amorphous InGaZnO4 generated with a cooling rate of 3 K/ps, O atom (bonded to 1 In, 1 Ga and 1 Zn; to 2 Ga and 1 Zn without the defect; 2.72 Å from the defect) at an O vacancy holding two H (charge +2; as one H on metal and a hydroxyl; the missing O was bonded to 1 In, 1 Ga and 1 Zn; nearest metals In at 2.0 Å, Ga at 2.0 Å, Zn at 2.5 Å, Zn at 2.9 Å and Ga at 2.9 Å) by r2SCAN meta-GGA (remark: such values missed their lab check; a learned potential made the glass) → ¹⁷O quadrupole coupling C_Q (eQV_zz/h) 5.50 MHz, η (EFG) 0.04